C (space group Fd-3m), Rh on C's site, net spin 0 μB at charge +1 and 1 μB at charge 0 by r²SCAN (remark: such values missed their lab check) -> Franck–Condon energy EFC in final charge state +1, from the ground-state geometry of initial charge state 0 0.30 eV, mean number of phonons emitted (Huang–Rhys factor) on relaxing in charge state +1 from the charge 0 geometry 8.1, ħΩ (charge +1, +1/0 configuration coordinate) 37 meV, Franck–Condon energy EFC in final charge state 0, from the ground-state geometry of initial charge state +1 0.26 eV, mean number of phonons emitted (Huang–Rhys factor) on relaxing in charge state 0 from the charge +1 geometry 7.4, ħΩ (charge 0, +1/0 configuration coordinate) 35 meV
baddeleyite (ZrO2), Zr-site Ag (AgZr), spin-polarized, total moment 1 μB at charge state -2 and 0 μB at charge state -3 by HSE06 (remark: such values missed their lab check) -> Franck–Condon energy EFC in final charge state -2, from the ground-state geometry of initial charge state -3 1.11 eV, mean number of phonons emitted (Huang–Rhys factor) on relaxing in charge state -2 from the charge -3 geometry 47, ħΩ (charge -2, -2/-3 configuration coordinate) 19 meV, Franck–Condon energy EFC in final charge state -3, from the ground-state geometry of initial charge state -2 1.26 eV, mean number of phonons emitted (Huang–Rhys factor) on relaxing in charge state -3 from the charge -2 geometry 55, ħΩ (charge -3, -2/-3 configuration coordinate) 19 meV
rutile SnO2 (space group P4_2/mnm), Sn-site Ga (GaSn), N↑ − N↓ equivalent to 2 μB at q = +1 and 1 μB at q = 0, higher-lying local minimum at q = 0 by DD-r2SCAN (remark: from an extrapolated curve; such values missed their lab check) -> Franck–Condon energy EFC in final charge state +1, from the ground-state geometry of initial charge state 0 1.32 eV, mean number of phonons emitted (Huang–Rhys factor) on relaxing in charge state +1 from the charge 0 geometry 42
InGaZnO4 (space group P2/m), Mg–N defect pair (MgZn–NO), cation-ordered structure, O site coordinated by 2 Ga + 2 Zn (mean distance 2.03 Å), total magnetic moment 1 μB for q = 0 and 0 μB for q = -1 by HSE06 (remark: the pair isn't bound at some charges; such values missed their lab check) -> Franck–Condon energy EFC in final charge state 0, from the ground-state geometry of initial charge state -1 1.17 eV, mean number of phonons emitted (Huang–Rhys factor) on relaxing in charge state 0 from the charge -1 geometry 35, ħΩ (charge 0, 0/-1 configuration coordinate) 29 meV, Franck–Condon energy EFC in final charge state -1, from the ground-state geometry of initial charge state 0 1.21 eV, mean number of phonons emitted (Huang–Rhys factor) on relaxing in charge state -1 from the charge 0 geometry 34, ħΩ (charge -1, 0/-1 configuration coordinate) 31 meV
zinc blende BN, N monovacancy (VN), spin-polarized, total moment 1 μB at charge state +2 and 0 μB at charge state +1 by HISS (remark: such values missed their lab check) -> Franck–Condon energy EFC in final charge state +2, from the ground-state geometry of initial charge state +1 1.19 eV, mean number of phonons emitted (Huang–Rhys factor) on relaxing in charge state +2 from the charge +1 geometry 13, ħΩ (charge +2, +2/+1 configuration coordinate) 89 meV, Franck–Condon energy EFC in final charge state +1, from the ground-state geometry of initial charge state +2 1.08 eV, mean number of phonons emitted (Huang–Rhys factor) on relaxing in charge state +1 from the charge +2 geometry 11, ħΩ (charge +1, +2/+1 configuration coordinate) 88 meV
bixbyite In2O3 (space group Ia-3), O-site As (AsO), N↑ − N↓ equivalent to 0 μB at q = +3 and 1 μB at q = +2, higher-lying local minimum at q = +3 by DD-r2SCAN (remark: it has rearranged away from the named sites; a lower electronic state was found; one charge is never the lowest (negative U); from an extrapolated curve; such values missed their lab check) -> Franck–Condon energy EFC in final charge state +2, from the ground-state geometry of initial charge state +3 1.97 eV
zinc blende SiC, Si-site Au (AuSi), spin-polarized, total moment 2 μB at charge state +1 and 3 μB at charge state 0 by r²SCAN (remark: such values missed their lab check) -> Franck–Condon energy EFC in final charge state +1, from the ground-state geometry of initial charge state 0 0.18 eV, mean number of phonons emitted (Huang–Rhys factor) on relaxing in charge state +1 from the charge 0 geometry 2.7, ħΩ (charge +1, +1/0 configuration coordinate) 49 meV, Franck–Condon energy EFC in final charge state 0, from the ground-state geometry of initial charge state +1 0.20 eV, mean number of phonons emitted (Huang–Rhys factor) on relaxing in charge state 0 from the charge +1 geometry 2.9, ħΩ (charge 0, +1/0 configuration coordinate) 55 meV
wurtzite GaN (space group P63mc), Ge on Ga's site next to Mn on Ga's site, net spin 4 μB at charge +1 and 5 μB at charge 0 by r²SCAN (remark: such values missed their lab check) -> Franck–Condon energy EFC in final charge state +1, from the ground-state geometry of initial charge state 0 0.57 eV, mean number of phonons emitted (Huang–Rhys factor) on relaxing in charge state +1 from the charge 0 geometry 10, ħΩ (charge +1, +1/0 configuration coordinate) 50 meV, Franck–Condon energy EFC in final charge state 0, from the ground-state geometry of initial charge state +1 0.63 eV, mean number of phonons emitted (Huang–Rhys factor) on relaxing in charge state 0 from the charge +1 geometry 11, ħΩ (charge 0, +1/0 configuration coordinate) 50 meV
AlN, vacancy–vacancy defect pair (VAl–VN), N↑ − N↓ equivalent to 1 μB at q = +1 and 0 μB at q = 0, higher-lying local minimum at q = 0 by r²SCAN (remark: such values missed their lab check) -> Franck–Condon energy EFC in final charge state +1, from the ground-state geometry of initial charge state 0 0.49 eV, mean number of phonons emitted (Huang–Rhys factor) on relaxing in charge state +1 from the charge 0 geometry 7.3, ħΩ (charge +1, +1/0 configuration coordinate) 52 meV, Franck–Condon energy EFC in final charge state 0, from the ground-state geometry of initial charge state +1 0.66 eV, mean number of phonons emitted (Huang–Rhys factor) on relaxing in charge state 0 from the charge +1 geometry 9.4, ħΩ (charge 0, +1/0 configuration coordinate) 60 meV
alpha-quartz SiO2 (space group P3_221), Al–H defect pair (Al_Si–H_i), spin-polarized, total moment 0 μB at charge state 0 and 1 μB at charge state -1 by HISS (remark: one charge is never the lowest (negative U); from an extrapolated curve; such values missed their lab check) -> Franck–Condon energy EFC in final charge state -1, from the ground-state geometry of initial charge state 0 3.94 eV
Si, Ge–Si defect pair (Ge_Si–Si_i), N↑ − N↓ equivalent to 1 μB at q = +1 and 0 μB at q = 0, higher-lying local minimum at q = 0 by DD-r2SCAN (remark: one charge is never the lowest (negative U); it has rearranged away from the named sites; such values missed their lab check) -> Franck–Condon energy EFC in final charge state +1, from the ground-state geometry of initial charge state 0 0.46 eV, Franck–Condon energy EFC in final charge state 0, from the ground-state geometry of initial charge state +1 0.22 eV
monoclinic Ga2O3, N–vacancy defect pair (NO–VGa), CN(Ga site) = 4 O at 1.84 Å on average, CN(O site) = 3 Ga at 1.87 Å on average, total moment 0 μ_B in the +2 charge state and 1 μ_B in the +1 charge state by r²SCAN (remark: one charge is never the lowest (negative U); the same atoms are lower as another defect; it has rearranged away from the named sites; from an extrapolated curve; such values missed their lab check) -> Franck–Condon energy EFC in final charge state +1, from the ground-state geometry of initial charge state +2 1.47 eV, mean number of phonons emitted (Huang–Rhys factor) on relaxing in charge state +1 from the charge +2 geometry 35
tetragonal SrTiO3, Ti-site Au (AuTi), spin-polarized, total moment 1 μB at charge state -2 and 0 μB at charge state -3 by r²SCAN (remark: one charge is never the lowest (negative U); a lower electronic state was found; depends on the cell's size; may include a distortion of the host itself; such values missed their lab check) -> Franck–Condon energy EFC in final charge state -2, from the ground-state geometry of initial charge state -3 1.38 eV, Franck–Condon energy EFC in final charge state -3, from the ground-state geometry of initial charge state -2 1.40 eV
alpha-Al2O3 (space group R-3c), interstitial Ag, net spin 0 μB at charge +1 and 1 μB at charge 0 by r²SCAN (remark: the same atoms are lower as another defect; one charge is never the lowest (negative U); such values missed their lab check) -> Franck–Condon energy EFC in final charge state +1, from the ground-state geometry of initial charge state 0 1.53 eV, mean number of phonons emitted (Huang–Rhys factor) on relaxing in charge state +1 from the charge 0 geometry 47, ħΩ (charge +1, +1/0 configuration coordinate) 26 meV, ħΩ (charge 0, +1/0 configuration coordinate) 32 meV, emission linewidth at 0 K for hole capture by the 0 charge state 0.61 eV
HfZrO4 (space group Pc), O-site S (SO), on the O sublattice with 1 Hf and 2 Zr neighbours, average bond length 2.11 Å, total magnetization 0 μB for q = 0 and 1 μB for q = -1, in a metastable structure at q = 0 by HSE06 (remark: such values missed their lab check) -> Franck–Condon energy EFC in final charge state 0, from the ground-state geometry of initial charge state -1 0.88 eV, mean number of phonons emitted (Huang–Rhys factor) on relaxing in charge state 0 from the charge -1 geometry 20, ħΩ (charge 0, 0/-1 configuration coordinate) 37 meV, ħΩ (charge -1, 0/-1 configuration coordinate) 31 meV
MgO, Mg-site Co (CoMg), N↑ − N↓ equivalent to 2 μB at q = +1 and 3 μB at q = 0, higher-lying local minimum at q = +1 by HSE06 (remark: a lower electronic state was found; such values missed their lab check) -> Franck–Condon energy EFC in final charge state +1, from the ground-state geometry of initial charge state 0 1.33 eV, mean number of phonons emitted (Huang–Rhys factor) on relaxing in charge state +1 from the charge 0 geometry 20, ħΩ (charge +1, +1/0 configuration coordinate) 61 meV, Franck–Condon energy EFC in final charge state 0, from the ground-state geometry of initial charge state +1 1.59 eV, mean number of phonons emitted (Huang–Rhys factor) on relaxing in charge state 0 from the charge +1 geometry 23, ħΩ (charge 0, +1/0 configuration coordinate) 63 meV
rutile TiO2 (space group P42/mnm), Tc on Ti's site, net spin 0 μB at charge +3 and 1 μB at charge +2 by DD-r2SCAN (remark: depends on the cell's size; such values missed their lab check) -> Franck–Condon energy EFC in final charge state +3, from the ground-state geometry of initial charge state +2 0.87 eV, mean number of phonons emitted (Huang–Rhys factor) on relaxing in charge state +3 from the charge +2 geometry 14, ħΩ (charge +3, +3/+2 configuration coordinate) 53 meV, Franck–Condon energy EFC in final charge state +2, from the ground-state geometry of initial charge state +3 0.90 eV, mean number of phonons emitted (Huang–Rhys factor) on relaxing in charge state +2 from the charge +3 geometry 15, ħΩ (charge +2, +3/+2 configuration coordinate) 52 meV
fluorite CaF2, H interstitial (H_i), spin-polarized, total moment 1 μB at charge state 0 and 0 μB at charge state -1 by r²SCAN (remark: one charge is never the lowest (negative U); such values missed their lab check) -> Franck–Condon energy EFC in final charge state 0, from the ground-state geometry of initial charge state -1 2.06 eV, mean number of phonons emitted (Huang–Rhys factor) on relaxing in charge state 0 from the charge -1 geometry 46, ħΩ (charge 0, 0/-1 configuration coordinate) 41 meV, Franck–Condon energy EFC in final charge state -1, from the ground-state geometry of initial charge state 0 2.04 eV, mean number of phonons emitted (Huang–Rhys factor) on relaxing in charge state -1 from the charge 0 geometry 45, ħΩ (charge -1, 0/-1 configuration coordinate) 41 meV
cubic BAs (space group F-43m), B-site Ti (TiB), N↑ − N↓ equivalent to 0 μB at q = +1 and 1 μB at q = 0, higher-lying local minimum at q = +1 by DD-r2SCAN (remark: such values missed their lab check) -> Franck–Condon energy EFC in final charge state +1, from the ground-state geometry of initial charge state 0 0.04 eV, mean number of phonons emitted (Huang–Rhys factor) on relaxing in charge state +1 from the charge 0 geometry 1.2, ħΩ (charge +1, +1/0 configuration coordinate) 30 meV, Franck–Condon energy EFC in final charge state 0, from the ground-state geometry of initial charge state +1 0.04 eV, mean number of phonons emitted (Huang–Rhys factor) on relaxing in charge state 0 from the charge +1 geometry 1.2, ħΩ (charge 0, +1/0 configuration coordinate) 30 meV
ZnO, Zn-site As (AsZn), spin-polarized, total moment 0 μB at charge state +3 and 1 μB at charge state +2 by HSE06 (remark: one charge is never the lowest (negative U); such values missed their lab check) -> Franck–Condon energy EFC in final charge state +3, from the ground-state geometry of initial charge state +2 1.51 eV, mean number of phonons emitted (Huang–Rhys factor) on relaxing in charge state +3 from the charge +2 geometry 30, ħΩ (charge +3, +3/+2 configuration coordinate) 48 meV, ħΩ (charge +2, +3/+2 configuration coordinate) 31 meV
m-HfO2, W–H defect pair (W_Hf–H_i), N↑ − N↓ equivalent to 2 μB at q = -1 and 1 μB at q = -2, higher-lying local minimum at q = -2 by HSE06 (remark: from an extrapolated curve; such values missed their lab check) -> Franck–Condon energy EFC in final charge state -2, from the ground-state geometry of initial charge state -1 1.03 eV, mean number of phonons emitted (Huang–Rhys factor) on relaxing in charge state -2 from the charge -1 geometry 36
zinc blende SiGe, Ga–vacancy defect pair (GaSi–VGe), alloy with ordered site occupancy, spin-only moment 0 μ_B at charge state +1, 1 μ_B at charge state 0 by DD-r2SCAN (remark: the same atoms are lower as another defect; such values missed their lab check) -> Franck–Condon energy EFC in final charge state +1, from the ground-state geometry of initial charge state 0 0.10 eV, mean number of phonons emitted (Huang–Rhys factor) on relaxing in charge state +1 from the charge 0 geometry 9.8, ħΩ (charge +1, +1/0 configuration coordinate) 11 meV, Franck–Condon energy EFC in final charge state 0, from the ground-state geometry of initial charge state +1 0.10 eV, mean number of phonons emitted (Huang–Rhys factor) on relaxing in charge state 0 from the charge +1 geometry 11, ħΩ (charge 0, +1/0 configuration coordinate) 10 meV
GaAs, N–vacancy defect pair (NAs–VAs), N↑ − N↓ equivalent to 1 μB at q = 0 and 0 μB at q = -1, higher-lying local minimum at q = 0 by HSE06 (remark: one charge is never the lowest (negative U); from an extrapolated curve; such values missed their lab check) -> Franck–Condon energy EFC in final charge state 0, from the ground-state geometry of initial charge state -1 0.55 eV
cubic Y2O3 (space group Ia-3), Y-site Fe (FeY), 6-coordinate Y site, mean Y–O bond length 2.28 Å, spin-only moments 5 μB (charge 0) and 4 μB (charge -1) by r²SCAN (remark: such values missed their lab check) -> Franck–Condon energy EFC in final charge state 0, from the ground-state geometry of initial charge state -1 1.08 eV, mean number of phonons emitted (Huang–Rhys factor) on relaxing in charge state 0 from the charge -1 geometry 20, ħΩ (charge 0, 0/-1 configuration coordinate) 49 meV, Franck–Condon energy EFC in final charge state -1, from the ground-state geometry of initial charge state 0 1.06 eV, mean number of phonons emitted (Huang–Rhys factor) on relaxing in charge state -1 from the charge 0 geometry 21, ħΩ (charge -1, 0/-1 configuration coordinate) 44 meV
zircon (ZrSiO4), Zr-site La (LaZr), spin-polarized, total moment 2 μB at charge state +1 and 1 μB at charge state 0 by HSE06 (remark: from an extrapolated curve; such values missed their lab check) -> Franck–Condon energy EFC in final charge state +1, from the ground-state geometry of initial charge state 0 0.78 eV, mean number of phonons emitted (Huang–Rhys factor) on relaxing in charge state +1 from the charge 0 geometry 18
zinc-blende CdTe (space group F-43m), Ge on Cd's site, net spin 1 μB at charge +1 and 0 μB at charge 0 by HSE06 (remark: such values missed their lab check) -> Franck–Condon energy EFC in final charge state +1, from the ground-state geometry of initial charge state 0 0.28 eV, mean number of phonons emitted (Huang–Rhys factor) on relaxing in charge state +1 from the charge 0 geometry 21, ħΩ (charge +1, +1/0 configuration coordinate) 12 meV, Franck–Condon energy EFC in final charge state 0, from the ground-state geometry of initial charge state +1 0.30 eV, mean number of phonons emitted (Huang–Rhys factor) on relaxing in charge state 0 from the charge +1 geometry 23, ħΩ (charge 0, +1/0 configuration coordinate) 12 meV
Ga7AlAs8 (space group F-43m), Al-site Ru (RuAl), chemically ordered alloy by DD-RSH-CAM (remark: unreliable, as a larger cell changes the relaxation energy greatly) -> relaxation energy for electron capture in charge state +1 0.18 eV, ⟨ħω⟩ (e⁻ capture, initial q = +1) 23 meV
zinc-blende BP (space group F-43m), Br on P's site by r2SCAN with HSE06 band edges (remark: unreliable, as a larger cell changes the relaxation energy greatly) -> relaxation energy for electron capture in charge state +2 0.18 eV, ⟨ħω⟩ (e⁻ capture, initial q = +2) 69 meV
alpha-quartz GeO2 (space group P3_121), Ge monovacancy (VGe), spin-polarized, total moment 1 μB at charge state -3 and 0 μB at charge state -4 by HISS (remark: one charge is never the lowest (negative U); an unsure charge correction; such values missed their lab check) -> Franck–Condon energy EFC in final charge state -3, from the ground-state geometry of initial charge state -4 2.76 eV, Franck–Condon energy EFC in final charge state -4, from the ground-state geometry of initial charge state -3 1.55 eV
hexagonal La2O3, native O interstitial (O_i), N↑ − N↓ equivalent to 0 μB at q = 0 and 1 μB at q = -1, higher-lying local minimum at q = -1 by DD-r2SCAN (remark: one charge is never the lowest (negative U); such values missed their lab check) -> Franck–Condon energy EFC in final charge state 0, from the ground-state geometry of initial charge state -1 1.06 eV, mean number of phonons emitted (Huang–Rhys factor) on relaxing in charge state 0 from the charge -1 geometry 31, ħΩ (charge 0, 0/-1 configuration coordinate) 29 meV, ħΩ (charge -1, 0/-1 configuration coordinate) 28 meV